Computed values

tetragonal calcium bismuth telluride Ca8Bi5Te in I-4, no. 82; r2SCAN+rVV10; V/N: 31.3 A^3/atom
Ca2AlO4 in I4/mmm; r2SCAN+rVV10; E_f: -3.03 eV atom⁻¹
tetragonal intermetallic Mg4Rh5In in P4/mmm, no. 123; r2SCAN; V/N: 15.1 A^3/atom
ZrTi3As4 in P3m1; r2SCAN; E_f: -1.12 eV atom⁻¹